First-principles data

Within DFT-r2SCAN, Mg2Ni3Ga [R-3m] is found to have an a-axis plasma energy of 3.2 eV and a ħω_p,c of 4.9 eV.
B2Ir2Zn [I4/mmm, #139] was studied in DFT-r2SCAN, where its a-axis plasma energy equals 3.4 eV and its ħω_p,c equals 1.1 eV.
BaSi2Zn2 [I4/mmm, #139] was studied in DFT-r2SCAN, where its unscreened plasma energy ħω_pl equals 3.9 eV, its RMS Fermi speed equals 0.86 ×10⁶ m/s, its N(EF) for both spins equals 0.16 per eV per atom, its λe-ph equals 0.31, its transport e-ph coupling strength (λtr) equals 0.33 and its λtr-weighted median phonon energy equals 16 meV.
Au3MnPd4 [I4/mmm, #139] was studied in DFT-PBEsol, where its majority-spin plasma energy equals 4.5 eV, its majority-spin DOS at EF equals 0.21 per eV per atom, its electron-phonon coupling strength in the majority-spin channel equals 0.11, its electron–phonon transport coupling constant λtr for majority-spin carriers equals 0.10, its ωp for minority-spin electrons equals 2.8 eV and its minority-spin density of states at the Fermi level equals 0.19 per eV per atom.
Within PBEsol + spin-orbit coupling, Hf2S [P-3m1, #164] is found to have an unscreened plasma energy ħω_pl of 3.2 eV, an RMS Fermi speed of 0.56 ×10⁶ m/s, a N(EF) for both spins of 0.24 per eV per atom, a λe-ph of 0.19, a transport e-ph coupling strength (λtr) of 0.22 and a λtr-weighted median phonon energy of 15 meV.
Ba4CaMg3 [Pmmm] was studied in DFT-r2SCAN, where its unscreened plasma energy ħω_pl equals 2.6 eV, its RMS Fermi speed equals 0.36 ×10⁶ m/s, its N(EF) for both spins equals 0.91 per eV per atom, its λe-ph equals 0.41, its transport e-ph coupling strength (λtr) equals 0.42 and its λtr-weighted median phonon energy equals 7.1 meV.
Within DFT-PBEsol, cubic Laves phase Zn2Zr is found to have a majority-spin plasma energy of 2.5 eV, a majority-spin DOS at EF of 0.14 per eV per atom, an electron-phonon coupling strength in the majority-spin channel of 0.25, an electron–phonon transport coupling constant λtr for majority-spin carriers of 0.26, an ωp for minority-spin electrons of 2.9 eV and a minority-spin density of states at the Fermi level of 0.61 per eV per atom.
Within DFT-r2SCAN, RuSiY [Pnma, #62] is found to have an a-axis plasma energy of 2.0 eV, a plasma frequency along the b axis of 3.7 eV and a ħω_p,c of 2.9 eV.
AuBaGe3 [I4mm, #107] was studied in DFT-r2SCAN, where its unscreened plasma energy ħω_pl equals 4.9 eV, its RMS Fermi speed equals 0.94 ×10⁶ m/s, its N(EF) for both spins equals 0.24 per eV per atom, its λe-ph equals 0.40, its transport e-ph coupling strength (λtr) equals 0.43 and its λtr-weighted median phonon energy equals 14 meV.
N5Sc4Zr [Immm, #71] was studied in DFT-r2SCAN, where its a-axis plasma energy equals 4.4 eV, its plasma frequency along the b axis equals 4.6 eV and its ħω_p,c equals 3.6 eV.
LiNb2O5 [Cmcm, #63] was studied in DFT-r2SCAN, where its a-axis plasma energy equals 3.2 eV, its plasma frequency along the b axis equals 0.25 eV and its ħω_p,c equals 0.72 eV.
Within DFT-r2SCAN, Ca3Ni7B2 [R-3m] is found to have an unscreened plasma energy ħω_pl of 2.2 eV, an RMS Fermi speed of 0.34 ×10⁶ m/s, a N(EF) for both spins of 0.21 per eV per atom, a λe-ph of 0.12, a transport e-ph coupling strength (λtr) of 0.12 and a λtr-weighted median phonon energy of 22 meV.